Computed values

Formula & Space group & Case & Functional & Remark & Surface energy [J/m2] \\
\hline
Re5MoTi4 & P4/mmm & (113) surface & DFT (r2SCAN) & - & 3.33 \\
L21 SnNiRh2 & - & (221) surface & DFT (r2SCAN) & - & 1.84 \\
BiScSe3 & P21/m & (001) surface & r²SCAN+rVV10 & - & 0.42 \\
LaAuCd & P-62m & (0001) surface & DFT (r2SCAN) & - & 1.02 \\
MoTa12O33 & C2 & (40-3) surface & DFT (r2SCAN) & may be polar & 1.30 \\
Pb5Zr3Ti2O15 & Cm & (001) surface & DFT (r2SCAN) & - & 1.07 \\
FeCaF5 & P2_1/c & (001) surface & DFT (r2SCAN) & - & 0.46 \\
Tl2P2S6 & Immm & (100) surface & r²SCAN+rVV10 & - & 0.25 \\
monoclinic silver(I,III) oxide & - & (10-1) surface & DFT (r2SCAN) & - & 1.02 \\
MgTeO4 & P2/c & (10-1) surface & DFT (r2SCAN) & - & 1.14 \\
Sb4Te3 & R-3m & (10-17) surface & r²SCAN+rVV10 & - & 0.38 \\
SrGe(PO4)2 & C2/m & (101) surface & DFT (r2SCAN) & - & 0.76 \\